Calculated properties

| compound | space group | case | theory | remark | result | measured |
|---|---|---|---|---|---|---|
| BaPt₃Au₂ | No. 191 | - | DFT (r2SCAN) | - | lowest plasmon 23.32 eV; width of hyperbolic range 0.00 eV | - |
| V₂O₃ | No. 1 | - | DFT (r2SCAN) | - | Curie Weiss temperature 3.0 K | V2O3 (phase not stated): Curie-Weiss temperature -600 K (metallic phase above 168 K, magnetic susceptibility) |
| CaAl₂O₄ | No. 11 | calcium self-interstitial, in the growth that favours it most | r²SCAN with HSE06 band edges | further charges may be stable | formation energy with Fermi level at valence band top (charge +1) 0.36 eV | - |
| BaIr4Sn6 | I-42m | - | DFT (r2SCAN) | - | field gradient Vzz (Ir) 9.01 ×10²¹ V/m²; field gradient's asymmetry (Ir) 0.39 | - |
| Cr₄GaC₂As | No. 187 | - | r²SCAN+SOC | - | orbital moments (spins along c, Ga) -0.002 μB; orbital moments (spins along c, As) 0.006 μB; orbital moments (spins along a, Ga) 0.001 μB | - |
| Co5PtAl6 | Cmmm | - | DFT (r2SCAN) | - | field gradient Vzz (Pt) -2.01 ×10²¹ V/m²; field gradient's asymmetry (Pt) 0.85 | - |
| NbV₂Mn₃ | No. 123 | - | r²SCAN+SOC | - | magnetic anisotropy constant 0.39 MJ/m³; magnetic anisotropy energy 0.041 meV per magnetic atom | - |
| ZrPt₇Si₂ | No. 139 | - | DFT (r2SCAN) | - | field gradient Vzz (Si) 0.38 ×10²¹ V/m² | - |
| KLiMnO₂ | No. 12 | - | DFT (r2SCAN) | - | slowest magnon speed 0.87 km/s | - |
| ceria (CeO₂) | No. 225 | on the r2SCAN structure | G0W0 from r²SCAN, plus r²SCAN's shift by spin-orbit coupling | - | calculated band gap 3.18 eV | band gap 3.2 eV (bulk) |
| MnNiPtAl | I-4m2 | - | DFT (r2SCAN) | - | field gradient Vzz (Pt) 4.79 ×10²¹ V/m²; field gradient's asymmetry (Pt) 0.00 | - |
| Ag₂CdSnSeS₃ | No. 8 | missing sulfur atom, site 4b at 0.37 0.26 0.24 | hybrid DFT (HSE06) | further charges may be stable | transition level above valence band (+2/0) 0.24 eV; transition level below conduction band (+2/0) 0.88 eV | - |
| FePd₈Ag₂ | No. 12 | - | r²SCAN+SOC | - | orbital moments (spins along b, Fe) 0.065 μB; orbital moments (spins along [−0.15 0 1], Fe) 0.062 μB | - |
| Ta₂N(11-2-1) contact on CdSnAs₂(110) | - | - | r²SCAN+rVV10 with HSE06 band edges | this method failed a lab check: a barrier's change between two metals on one substrate | electron barrier -0.41 eV; hole barrier 0.59 eV | - |
| tetragonal BiOI | No. 129 | - | HSE06+SOC | - | undoped conductivity over relaxation time (a, 900 K) 0.00022 ×10¹⁸ per Ω m s; undoped conductivity over relaxation time (c, 900 K) 1e-05 ×10¹⁸ per Ω m s | - |
| gamma-TaON | - | sulfur incorporated on the nitrogen sublattice, site 4i at 0.05 0 0.86, in the growth that favours it most | r²SCAN with HSE06 band edges | further charges may be stable | formation energy with Fermi level at valence band top (charge +1) -0.93 eV | - |